Calculated properties

Compound	System	Method	Remark	Shift in adsorption energy vs. the clean surface (positive if weaker) [eV]
Ru(Me-amd)2(CO)2 adsorbed on Ru(10-15) precovered with 5.9 CO per nm²	1.69 nm² cell, Me-amd: N,N'-dimethylacetamidinate	rev-vdW-DF2	this method missed its lab check on clean surfaces; an adsorbed state may be short-lived	0.48